zinc-blende aluminum antimonide by r²SCAN+rVV10 => cv at 298 K 0.305 J/g·K
Ir₇Lu₄Ge₆ (Im-3m) by PBEsol+SOC => critical temperature Tc (Coulomb pseudopotential μ* = 0.10) 0.00 K, critical temperature Tc (Coulomb pseudopotential μ* = 0.16) 0.00 K
tetragonal Pb₂CsCl₅ (I4/mcm) by r²SCAN+rVV10 => energy above the ground-state hull 0.0 meV atom⁻¹, cohesive energy of the solid 3.40 eV per atom, crystal density 5.08 g/cm³, spin-orbit-corrected formation energy per atom -1.633 eV per atom
D1a Ni₄Mo by r²SCAN => a-axis plasma energy 3.0 eV, plasma energy along the c axis 3.8 eV